Calculated properties

monoclinic K3Al4P2O8F9 in P21/m, monoclinic
functional: r²SCAN
avg. Bader charge (K): 0.91 e
avg. Bader charge (Al): 2.64 e
avg. Bader charge (P): 3.91 e
avg. Bader charge (O): -1.63 e
avg. Bader charge (F): -0.90 e